Simulation summary

formula; theory; remark; result
amorphous SiO2-MgO (molar ratio 69:31); r2SCAN+rVV10; a learned potential made the glass; "optical relative permittivity ε_opt 2.33; static relative permittivity 5.67"
amorphous Al2O3-Ta2O5-TiO2-SiO2 (molar ratio 40:13.8:26.2:20); r2SCAN+rVV10; a learned potential made the glass; material density 4.35 g/cc